Computed values

rev-vdW-DF2 gives Co(CH3NC(CH2)NCH3)(Me-amd) adsorbed on Si-terminated CoSi2(111) (Me-amd: N,N'-dimethylacetamidinate) (remark: this method missed its lab check) an energy of formation from Co(s), CH₄(g), NH₃(g) and H₂(g) of 6.61 eV.

optB88-vdW//rev-vdW-DF2 gives Co(tmeda)(C2H4) adsorbed on Co(0001) (tmeda: tetramethylethylenediamine) (remark: the same calculation in rev-vdW-DF2 missed its lab check) an energy of formation from Co(s), CH₄(g), NH₃(g) and H₂(g) of 6.11 eV.

HISS gives one H substituting for O in amorphous In-Ga-Zn oxide (In:Ga:Zn = 2:1:2) (mean over sites, Fermi level at the conduction band minimum, against ½O2 and ½H2) (remark: a learned potential made the glass; not checked against measurements; some of its traps are shallow in r2SCAN, and may ionise in a larger cell) an E^f (q = -1) of 4.63 eV.

DD-PBE0 predicts that amorphous indium gallium zinc oxide (In:Ga:Zn = 1:2:1 in atomic ratio) with interstitial fluorine (at a site where it rests at charge -1 as a fluoride ion, with F bonded to Ga at 1.94 Å, Ga at 2.03 Å, Fermi level at the conduction band minimum, against ½F2) (remark: a learned potential made the glass; not checked against measurements; one site in one model) has an E^f (q = -1) of -4.17 eV.

rev-vdW-DF2 predicts that SiF* on Ru(0001) (remark: this method missed its lab check) has a formation energy relative to HF(g), SiH₄(g) and H₂(g) of -2.90 eV.

HSE gives a peroxide defect formed by hole self-trapping (charge state +2) in a-InGaZnO₄ (cooling rate 3 K/ps) (on atoms within a few Å of an O site at the top of the valence band, originally bonded to Zn at 1.86 Å, In at 2.03 Å, In at 2.10 Å, Fermi level at the conduction band minimum, against the perfect film) (remark: a learned potential made the glass; not checked against measurements, and a related check on crystals missed; one site in one model) an E^f (q = +2) of 2.81 eV.

rev-vdW-DF2 predicts that the Mo(NH₂)Br₃ adsorbate on the mixed molybdenum/nitrogen termination of beta-Mo₂N(001) (remark: this method missed its lab check) has an energy of formation from Mo(s), HBr(g), NH₃(g) and H₂(g) of -6.23 eV.

RPBE//rev-vdW-DF2 gives CH₃CH₂C on Al-terminated gamma-TiAl(110) (remark: the same calculation in rev-vdW-DF2 missed its lab check) an E_f (vs. CH₄(g), H₂(g)) of 3.02 eV.

rev-vdW-DF2 gives SiFN(CH₃)₂ on the silicon-terminated IrSi(011) surface, Miller index referred to axes b < a < c (remark: this method missed its lab check) an E_form relative to CH₄, NH₃, SiH₄, HF and H₂ gases of -2.15 eV.

HSE06 (relaxed in HSE06) gives Cl on O's site in amorphous In-Ga oxide (In:Ga = 1:2) (mean over sites, Fermi level at the conduction band minimum, against ½Cl2 and ½O2) (remark: a learned potential made the glass; not checked against measurements) an E^f (q = +1) of 2.21 eV.

rev-vdW-DF2 predicts that Rh(CH3CH(CH2)CH3)F3 adsorbed on Al/Rh-terminated RhAl(110) (remark: this method missed its lab check) has an energy of formation from Rh(s), CH₄(g), HF(g) and H₂(g) of 0.95 eV.

optB88-vdW//rev-vdW-DF2 predicts that SiH₃SiH₂/CoSi(100) with mixed Co/Si termination (remark: the same calculation in rev-vdW-DF2 missed its lab check) has an E_f (vs. SiH₄(g), H₂(g)) of -2.12 eV.